Crystal	Case	Method	Remark	E_seg (vs. film center, negative = favorable) [eV per Y]
unsupported 6-cation-layer (111) slab cleaved from ferroelectric o-HfO₂ (Pca21)	polar axis c, with 1 × (OH⁻ added on the positive face and H⁺ added on the negative face), doped with 2 Y for Hf and 1 O vacancy per 45 Å² cell, dopants in the outermost cation layer at the polarization's positive face	one-shot HSE06 on r²SCAN+rVV10 orbitals and geometries	the same calculation in r2SCAN+rVV10 missed its lab check; includes a lasting rearrangement of the host	-1.252